Calculated properties

- initially bare Au(111), after adsorbing 20.6 F per nm², removal of one surface atom as AuF(g), 0.87 nm² cell: r2SCAN+rVV10 (remark: not checked against measurements; a rebuilt layer, which a real surface needn't reach; an upper bound) removal energy (at the easiest site found, with any ligands taken from the surface) 3.23 eV
- gallium arsenide (GaAs), Zn$_{Ga}$-Si$_{As}$ complex, charge 0: r2SCAN (remark: such values missed their lab check, which had only other elements; one k-point can split like atoms by about 0.3 eV) initial-state Ga 2p binding-energy shift from the perfect crystal (mean over 3 atoms 3.0 Å from the defect's centre) -0.42 eV, initial-state Ga 2p binding-energy shift from the perfect crystal (mean over 2 atoms 4.2 Å from the defect's centre) -0.14 eV, initial-state Ga 2p binding-energy shift from the perfect crystal (one atom 5.0 Å from the defect's centre, the lower in value of 2 sorts there) -0.03 eV, initial-state Ga 2p binding-energy shift from the perfect crystal (mean over 2 atoms 5.0 Å from the defect's centre, the higher in value of 2 sorts there) 0.03 eV
- ordered Hf$_{0.5}$Zr$_{0.5}$O$_2$ in Pc, Rh$_{Hf}$, net spin 1 μB at charge -2 and 0 μB at charge -3, in a metastable form at charge -2: DD-r2SCAN mass-weighted displacement ΔQ between the charge states (-2/-3) 3.14 amu^½ Å, largest displacement of an atom between the charge states (-2/-3) 0.43 Å
- MoF$_6$ over fluorinated c-Y$_2$O$_3$(111) (bixbyite, 3.1 F_br per nm²), coverage 0.52 per nm², intact: RPBE-D3//r2SCAN+rVV10 (remark: not checked against measurements; partly dissociated, with a bond stretched by over 18%; a bond of the surface opens) adsorption energy (negative if bound) -1.92 eV
- GeSe (amorphous), reaction Ge-Ge + NH3 → Ge-NH2 + H-Ge of one molecule with one Ge-Ge bond, at one 2.64 Å bond picked as typical, with the attacked Ge bonded to 2 Se and 1 Ge, and the leaving Ge to 2 Se and 2 Ge at angles of 109°, 111° and 131° to the bond, in the product: r2SCAN+rVV10 (remark: a learned potential made the glass; other bonds change too) distance from the attacked Ge to the leaving Ge 3.42 Å, distance from the attacked Ge to the molecule's N 1.81 Å, distance from the molecule's N to the transferred H 2.80 Å, distance from the leaving Ge to the transferred H 1.96 Å
- monoclinic ZrO2 in P21/c, Ga on Zr's site next to Ge on Zr's site, charge 0, spin 1/2, about C1 symmetry, nucleus: Zr with 7 O at 2.04 to 2.37 Å, 4.83 Å from the atom with the most spin: HSE06 (remark: a lower, rearranged state exists; the isotropic part is numerically unsure by about 3 MHz; the isotropic part lacks core polarization) principal ⁹¹Zr hyperfine value (smallest in size) -0.89 MHz, principal ⁹¹Zr hyperfine value (middle in size) -0.97 MHz, principal ⁹¹Zr hyperfine value (largest in size) -1.52 MHz
- a single Mo adatom on Al(111) with Mg in a quarter of its top layer: r2SCAN+rVV10 (remark: not checked against measurements; the adatom is metastable, as it's lower once it enters or rearranges the surface; a lower route may have been missed; functionals disagree on its spin; the added element's arrangement is assumed) barrier for exchange with a surface atom 0.555 eV
- amorphous Ga-Zn oxide (Ga:Zn = 2:1), O atom (bonded to 1 Ga and 2 Zn; 2.73 Å from the defect) at an O vacancy holding one H (charge -1; as H on metal; the missing O was bonded to 2 Ga and 1 Zn; nearest metals Ga at 1.8 Å, Ga at 1.9 Å, Ga at 3.1 Å, Ga at 3.1 Å and Zn at 3.3 Å): r2SCAN (remark: such values missed their lab check; a learned potential made the glass; metals trap two of the electrons; the sign means little, as η is near 1) quadrupole coupling C_Q of ¹⁷O -4.65 MHz, field-gradient asymmetry η 0.94
- the reaction Ir(MeCp)(cod)* → Ir(cod)* + (MeCp)* on Ir(111) precovered with 5.0 O per nm², 1.61 nm² cell, cod: 1,5-cyclooctadiene: rev-vdW-DF2 (remark: this method missed its lab check on clean surfaces' barriers; the barrier may be too high, as the path starts above the reactants' lowest state; the saddle is mainly another motion than the bond's breaking; the clean surface's value is doubtful) energy of the transition state less that on the clean surface, both relative to the gas 0.03 eV
- amorphous In-Zn oxide (In:Zn = 2:1), O atom (bonded to 3 In and 1 Zn; 3.78 Å from the defect) at interstitial H (charge +1; as a hydroxyl; nearest metals Zn at 2.3 Å, In at 2.6 Å, In at 2.7 Å, In at 2.8 Å and In at 3.0 Å): r2SCAN (remark: not checked against measurements; a learned potential made the glass; without the cell's charged background, about 0.2 eV higher per unit of positive charge; with the core hole its sign may differ) initial-state O 1s binding-energy shift (relative to its element's mean in the defect-free film) 0.31 eV, initial-state O 1s binding-energy shift (relative to the same atom without the defect) 0.08 eV
- Ta$_2$AlC in P6$_3$/mmc, interstitial vanadium diffusion: PBEsol on r2SCAN geometries (remark: not checked against measurements) migration barrier (within the (001) plane) 0.88 eV, upper bound on the migration barrier (in all three dimensions) 5.57 eV, solution energy at the highest saddle (against bulk V) 3.45 eV
- beta-silicon nitride, Hg$_{Si}$, charge -1, spin 1/2, about Cs symmetry, nucleus: Hg with 4 N at 2.07 to 2.16 Å, part of the defect, 2.16 Å from the atom with the most spin: PBEsol on HSE06 geometries (remark: the isotropic part lacks core polarization) isotropic ¹⁹⁹Hg hyperfine coupling a -362 MHz, axial ¹⁹⁹Hg hyperfine coupling b (A∥ = a + 2b) 124 MHz
- otherwise H-covered GaN(0001), strained by −1.5% in its plane, reaction NH3(g) + CH3* → NH2* + CH4(g) (exchange with a surface group; the molecule's H atom bonds to the surface group's C atom, and the rest of the molecule stays on the surface) at a surface Ga atom, H on three top atoms in four, a neighbouring Ga bears H, 1.02 nm² cell: RPBE//r2SCAN+rVV10 (remark: not checked against measurements) adsorption energy before reaction (negative if bound) -1.13 eV, reaction energy (from the separated reactants to the separated products) -0.67 eV, reaction energy (from the separated reactants to the adsorbed products, before desorption) -0.01 eV
- Al-substituted Zn$_{0.67}$Mg$_{0.33}$O in the zinc blende structure, 8.33% of cation sites, charge-balanced by empty cation sites (4.17% of cation sites), stress-free, one quasi-random Zn26Mg16Al4O48 cell: r2SCAN (remark: not checked against measurements) energy relative to the wurtzite phase 35.3 meV per formula unit
- amorphous Ga-Zn-O with Ga:Zn = 5:1, Ga atom (bonded to 4 O; 2.86 Å from the defect) at an O vacancy with one H 3.9 Å away (charge +1; as H on metal; the missing O was bonded to 3 Ga; the metals nearest to the vacant site are Ga at 1.8 Å, Ga at 2.1 Å, Ga at 2.4 Å, Ga at 2.9 Å and Ga at 3.2 Å): HSE06 on r2SCAN geometries (remark: such values missed their lab check; a learned potential made the glass) quadrupole coupling C_Q of ⁷¹Ga -19.9 MHz
- SiHCl2 adsorbed on Si-terminated IrSi(011) (axes b < a < c) precovered with 2.5 CH2CHCH2 per nm², 1.57 nm² cell: rev-vdW-DF2 net Bader charge on the adsorbate 0.33 e, work function change on adsorption 0.22 eV, highest harmonic wavenumber of the adsorbate 1742 cm-1
- F at an O vacancy near the interface of HfO$_2$/SiO$_2$ on Si(001) (structural model 2), 0.0 Å into the Si from interface 1, the upper (001) face of Si against SiO2: HSE06 (remark: one site in one model) net spin moment (charge state 0) 1 μB, length of the F atom's shortest bond, to Si (charge state 0) 1.612 Å, intrinsic atomic orbital (IAO) charge of the F atom (charge state 0) -0.54 e, largest Hirshfeld spin of one atom, on Si (charge state 0) 0.46 μB
- La$_2$Si$_2$O$_7$ (amorphous), reaction La-O + HCl → La-Cl + H-O of one molecule with one La-O bond, at one 2.41 Å bond picked for a low transition state, with the attacked La bonded to 7 O, and the leaving O to 1 Si and 2 La at angles of 97° and 121° to the bond: rev-vdW-DF2 on r2SCAN+rVV10 geometries (remark: the same calculation in r2SCAN+rVV10 missed its lab check on reaction energies; a learned potential made the glass; other bonds change too; the search is unsure in glasses with a metal; the molecule falls apart with no barrier; the attacked bond doesn't fully break) reaction energy (from the free gas and the empty glass, negative if favourable) -1.25 eV
- a single Al adatom on bare monoclinic HfO2(-111): rev-vdW-DF2 (remark: the same calculation in r2SCAN+rVV10 missed its lab check on metal adatoms) adsorption energy from the free atom (negative if bound) -2.214 eV
- initial complex of WH$_3$(O)Cl with AlH$_3$ on the gas-phase ligand-exchange pathway to WH$_4$(O) + AlH$_2$Cl, singlet: PW6B95-D3(BJ)//ωB97X-D3(BJ) (ωB97X-V for some structures) (remark: not checked against measurements) enthalpy at 298 K relative to the separated reactants -124.1 kJ/mol
- gas-phase ligand exchange between RhF$_6$ and TiCl$_4$ to form RhClF$_5$ and TiCl$_3$F: CCSD(T)//ωB97X-D3(BJ) (remark: not checked against measurements) reaction enthalpy at 298 K -59.8 kJ/mol
- reaction Ru(dmbd)(CO)3* → Ru(dmbd)(CO)2* + CO* on Ru(0001) precovered with 7.5 CO per nm², 1.59 nm² cell, dmbd: 2,3-dimethylbutadiene: harmonic transition-state theory on rev-vdW-DF2 (remark: this method missed its lab check on clean surfaces' barriers; may be too fast, as any rise to the separated fragments isn't counted) log10 of the forward rate constant in s⁻¹ (200 °C) 11.0, log10 of the forward rate constant in s⁻¹ (300 °C) 11.4, log10 of the forward rate constant in s⁻¹ (400 °C) 11.6, log10 of the reaction probability per collision from the gas (300 °C, if the layer doesn't block it) 0.0
- gaseous SeH(SiMe3), name: hydrido(trimethylsilyl)selenium: binary-encounter-Bethe (BEB) theory on G0W0 levels//ωB97X-D3(BJ) (remark: not checked against measurements) electron energy at the peak of the ionization cross section 64 eV
- amorphous SiO$_2$ with 4.1 Si-CH$_3$ groups/nm², C atom (bonded to 2 H, O and C; one of 4 alike) of intact adsorbed Hf(OEt)4, coverage 0.34 per nm²: r2SCAN on r2SCAN+rVV10 geometries (remark: one small patch, and a learned potential made the glass) Bader charge of C (ground state) 0.61 e, Bader charge of C (with the core hole, counting its charge) -0.51 e, adsorbate's gain of Bader electrons with the core hole (which overstates the charge transfer) 0.06, range of the initial-state C 1s shifts over the like atoms (highest less lowest) 0.26 eV
- carbon (C) in Fd$\bar{3}$m, S$_{C}$-N$_{C}$ complex, charge +2, spin 1/2, about C3v symmetry, nucleus: C with 4 C at 1.52 to 1.55 Å, 2.3 Å from the atom with the most spin, mean of 3 alike: DD-PBE0 on HSE06 geometries isotropic ¹³C hyperfine coupling a 8.54 MHz, axial ¹³C hyperfine coupling b (A∥ = a + 2b) 1.54 MHz, net spin on the atom (in its Voronoi cell) 0.010 electrons
- a-InGaZnO$_4$ with OH coverage of 6.9 nm⁻², C atom (bonded to 3 H and N; one of 2 alike) of intact adsorbed (3-dimethylaminopropyl)dimethylindium, coverage 0.86 per nm²: r2SCAN+rVV10 (remark: one small patch, and a learned potential made the glass; the surface is metastable, as it has a lower form; partly dissociated, with a bond stretched by over 18%; a bond of the surface opens) bond length C-H 1.09 Å, bond length C-N 1.48 Å, height above the adsorbate-free surface's top heavy atom 0.7 Å
- ferroelectric Pca2_1 Hf$_{0.5}$Zr$_{0.5}$O$_2$(001) film sandwiched between Ta-terminated TaN(111) electrodes under short-circuit conditions, 8 cation planes thick, ordered alloy, rock-salt TaN strained to fit the film, abrupt single-domain model, polarization counted from cubic fluorite: spin-polarized r2SCAN+rVV10 on geometries relaxed without spin (remark: the same calculation in r2SCAN+rVV10 missed its lab check; an electrode reconstructed; includes any change in the interface's bonding) change in the electron barrier on polarization switching (pointing away from the electrode minus toward it) -0.81 eV
- amorphous In-Ga-O with In:Ga = 1:5, O atom (bonded to 1 In and 2 Ga; 2.94 Å from the defect) at an O vacancy (charge 0; the missing O was bonded to 3 Ga; nearest metals Ga at 1.5 Å, Ga at 1.6 Å, Ga at 2.3 Å, In at 3.5 Å and Ga at 3.7 Å): r2SCAN (remark: not checked against measurements; a learned potential made the glass; with the core hole its sign may differ) initial-state O 1s binding-energy shift (relative to its element's mean in the defect-free film) 0.04 eV, initial-state O 1s binding-energy shift (relative to the same atom without the defect) -0.22 eV
- extra thallium atom in porous organosilicate glass (SiCOH) with a 2:3 methyl-to-Si ratio, mean over cells' lowest sites: HSE06 on r2SCAN geometries (remark: not checked against measurements; the glass is a bond-switching model; inside a band) transition level above valence band (+2/+1) -0.32 eV
- a-Al$_2$O$_3$ with OH coverage of 7.2 nm⁻², surface Al atom (bonded to 4 O, and to N of the adsorbate; 1.8 Å below the adsorbate-free surface's top heavy atom) beside intact adsorbed Hf(NEtMe)4, coverage 0.45 per nm²: r2SCAN+rVV10 (remark: one small patch, and a learned potential made the glass; the surface is metastable, as it has a lower form; at best metastable, as a reacted form is lower) shortest bond length Al-O 1.82 Å, longest bond length Al-O 1.97 Å, bond length Al-N (to the adsorbate) 1.97 Å
- germanium-doped InSb (F-43m) with a dopant concentration of 9.0×10²⁰ atoms/cm³ (6.25% of the antimony replaced), periodic array of neutral dopants, at the undoped r2SCAN+rVV10 lattice, no spin-orbit coupling: HSE06 on r2SCAN geometries (remark: this method missed its lab check) calculated change in the band gap (undoped host with as many holes in jellium) -0.018 eV, rise of the absorption edge (undoped host with as many holes in jellium) 0.593 eV, optical effective mass (undoped host with as many holes in jellium) 0.394 m_e, unscreened plasma energy (undoped host with as many holes in jellium) 1.78 eV
- amorphous In-Zn-O with In:Zn = 1:5, O atom (neighbours Zn at 1.96 Å (which has 4 O), Zn at 1.97 Å (4 O), Zn at 2.02 Å (5 O), In at 2.14 Å (6 O)), defect-free, quenched sample 5, 1 eV broadening, energy scale calibrated to ZnO's measured peak: r2SCAN with half a core hole (remark: not checked against measurements; a learned potential made the glass) peak cross-section of the O K-edge absorption (1st of 3 peaks) 0.97 Mb, peak cross-section of the O K-edge absorption (2nd of 3 peaks) 1.17 Mb, peak cross-section of the O K-edge absorption (3rd of 3 peaks) 0.47 Mb